DFT results

At the HSE06 level, Co2ZnSn (space group Fm-3m) (+2.4% biaxial strain in the (110) plane) shows a N(E) within ~0.2 eV of EF of 0.476 states/eV per atom, a spin polarization ratio near the Fermi energy of -60.38 % and a largest local magnetic moment (spin contribution) of 1.838 μ_B.

According to vdW-DF-cx, Mg3Ca (space group Fm-3m) (on the lattice of Mg3La) (remark: doubtful: the k-mesh, or the interpolation on it, may be too coarse) has a N(E) within ~0.2 eV of EF of 0.589 states/eV per atom and an average Fermi velocity of 6.423 10⁵ m/s.

According to r²SCAN, Bi3PS2 (space group Immm) has a N(E) within ~0.2 eV of EF of 0.422 states/eV per atom.

According to PBEsol, GaTi4C2P (space group P-6m2) has a N(E) within ~0.2 eV of EF of 0.525 states/eV per atom, a VRH shear modulus G of 113.4 GPa, a Hill Young's modulus EH of 277.3 GPa, an elastic constant C11 of 297.7 GPa, an elastic constant C12 of 91.68 GPa and an elastic constant C13 of 104.7 GPa.

According to r²SCAN+SOC, Mo2NbZrGe2 (space group P4mm) has a N(E) within ~0.2 eV of EF of 0.625 states/eV per atom.

At the r²SCAN level, Ta2Si (space group I4/mcm) (+2.4% [100] uniaxial strain, lateral dimensions fixed) shows a N(E) within ~0.2 eV of EF of 0.501 states/eV per atom, an elastic strain energy of 9.946 meV atom⁻¹ and a stress along the uniaxial loading direction (positive for tension) of 8.139 GPa.

According to r²SCAN, NiAg2SnTe4 (space group I-42m) has a N(E) within ~0.2 eV of EF of 0.666 states/eV per atom.

According to HSE12, AlGa4N4As (space group I-4m2) (under 10 GPa pressure) has a N(E) within ~0.2 eV of EF of 0.029 states/eV per atom.

According to rMS-RPBEl, tetragonal MoGe2 has a N(E) within ~0.2 eV of EF of 0.188 states/eV per atom and an average Fermi velocity of 4.069 10⁵ m/s.

At the OFR2 level, HfS (space group P63/mmc) (on the lattice of TiS) shows a N(E) within ~0.2 eV of EF of 0.372 states/eV per atom and an average Fermi velocity of 4.644 10⁵ m/s.

At the PBEsol level, Ba2IrZnN (space group P4/mmm) (+1% uniaxial strain along [110]) shows a N(E) within ~0.2 eV of EF of 0.447 states/eV per atom, an elastic strain energy of 0.232 meV atom⁻¹ and a stress along the uniaxial loading direction (positive for tension) of 0.281 GPa.

At the LDA level, Ga2ZnPdLa (space group I-4m2) shows a N(E) within ~0.2 eV of EF of 0.683 states/eV per atom.

According to MS0, SrRhCl6 (space group R-3m) has a N(E) within ~0.2 eV of EF of 0.596 states/eV per atom, a spin polarization ratio near the Fermi energy of -99.74 % and a largest local magnetic moment (spin contribution) of 0.565 μ_B.

According to rVV10, Pt2KP2 (space group I4/mmm) has a N(E) within ~0.2 eV of EF of 0.460 states/eV per atom.

According to GAM, Ni2PdSi2 (space group P4/mbm) has a N(E) within ~0.2 eV of EF of 0.175 states/eV per atom.

At the OFR2 level, NbZnF6 (space group P312) ((0001) plane strained biaxially by +2.4%) shows a N(E) within ~0.2 eV of EF of 1.604 states/eV per atom, an elastic strain energy of 2.830 meV atom⁻¹ and an average of the two in-plane principal stresses (tension taken as positive) of 1.437 GPa.

At the HSE06 level, AlZnAgSc (space group F-43m) shows a N(E) within ~0.2 eV of EF of 0.249 states/eV per atom and an average Fermi velocity of 9.783 10⁵ m/s.

At the vdW-DF-C09 level, NaO3 (space group P2_1) (+0.5% axial strain in the [001] direction) shows a N(E) within ~0.2 eV of EF of 1.124 states/eV per atom, an elastic strain energy of -0.075 meV atom⁻¹ and a stress along the uniaxial loading direction (positive for tension) of 0.057 GPa.

According to BEEF-vdW, PtBaSb2 (space group P2/m) (in the BaPtAs2 lattice) has a N(E) within ~0.2 eV of EF of 0.169 states/eV per atom and an average Fermi velocity of 6.662 10⁵ m/s.

According to PBEsol, AlTiO3 (space group R-3) ((0001) plane strained biaxially by -0.5%) has a N(E) within ~0.2 eV of EF of 0.383 states/eV per atom, a spin polarization ratio near the Fermi energy of 96.62 %, a largest local magnetic moment (spin contribution) of 0.694 μ_B, an elastic strain energy of 0.619 meV atom⁻¹ and an average of the two in-plane principal stresses (tension taken as positive) of -2.178 GPa.

At the r²SCAN level, Zn3LaAg2 (space group P6/mmm) shows a N(E) within ~0.2 eV of EF of 0.486 states/eV per atom, a Drude plasma energy ħω_p averaged over directions of 5.070 eV, an intraband plasma frequency ωp (E ∥ ab) of 4.978 eV, a bare c-axis plasma frequency ωp,c of 5.249 eV, a mean ρ0 × λ over crystal directions of 13.06 10⁻¹⁶ Ω m² and a ρλ figure of merit for basal-plane transport of 12.90 10⁻¹⁶ Ω m².

At the AM05 level, CuMoNb (space group P4/nmm) shows a N(E) within ~0.2 eV of EF of 0.824 states/eV per atom.

According to WC, AlGa2Zr (space group I-4m2) has a N(E) within ~0.2 eV of EF of 0.292 states/eV per atom and an average Fermi velocity of 7.035 10⁵ m/s.

According to PBEsol, Hf3ScN2S2 (space group P3m1) has a N(E) within ~0.2 eV of EF of 0.363 states/eV per atom, a VRH shear modulus G of 111.4 GPa, a Hill Young's modulus EH of 278.6 GPa, an elastic constant C11 of 303.8 GPa, an elastic constant C12 of 111.8 GPa and an elastic constant C13 of 131.6 GPa.

At the PBEsol level, SnAu2Cd (space group Fm-3m) shows a N(E) within ~0.2 eV of EF of 0.388 states/eV per atom, an average Fermi velocity of 11.04 10⁵ m/s, an elastic constant C11 of 91.46 GPa, an elastic constant C12 of 96.26 GPa, an elastic constant C44 of -1.46 GPa and a Drude plasma energy ħω_p averaged over directions of 8.111 eV.

At the LDA+SOC level, α-Sn (space group Fd-3m) shows a N(E) within ~0.2 eV of EF of 0.089 states/eV per atom.

At the LAK level, GaZnCu (space group P-62m) (in the IrZnGa lattice) (remark: doubtful) shows a N(E) within ~0.2 eV of EF of 0.232 states/eV per atom.

According to r²SCAN, ZnRb3F6 (space group P-1) has a N(E) within ~0.2 eV of EF of 0.930 states/eV per atom, a VRH shear modulus G of 4.97 GPa, a Hill Young's modulus EH of 14.27 GPa, a polycrystalline Poisson's ratio ν (Hill average) of 0.435, a vL (polycrystal) of 3.286 km/s and a polycrystalline shear wave velocity of 1.118 km/s.

According to HSE12, TaNbWCu3 (space group Pm) has a N(E) within ~0.2 eV of EF of 0.543 states/eV per atom.

At the rVV10 level, HfVS4 (space group P-6m2) (in the WHfS4 lattice) shows a N(E) within ~0.2 eV of EF of 0.317 states/eV per atom, a spin polarization ratio near the Fermi energy of -46.99 % and a largest local magnetic moment (spin contribution) of 0.918 μ_B.

According to TPSS, orthorhombic OsB2 (space group Pmmn) (+2% biaxial strain in the (001) plane, other dimensions held) has a N(E) within ~0.2 eV of EF of 0.206 states/eV per atom, an elastic strain energy of 16.05 meV atom⁻¹ and an average of the two in-plane principal stresses (tension taken as positive) of 13.60 GPa.

According to r²SCAN, BaAg2Ga3 (space group P6/mmm) (remark: doubtful) has a N(E) within ~0.2 eV of EF of 0.385 states/eV per atom.